compound  case  theory  remark  change in the cell's dipole moment on adsorption (positive if its positive end points outward) [e Å]  shift in the adsorption energy due to zero-point vibrations [eV]  adsorption entropy from harmonic vibrational frequencies at 250 °C and 1 bar [J/(mol K)]
amorphous SiO2 with 4.1 OH per nm²  methanesulfonic acid adsorbed, 1.45 nm² cell  r2SCAN+rVV10  one patch of a glass that a learned potential made; the slab has a lower form  -0.35  0.06  -193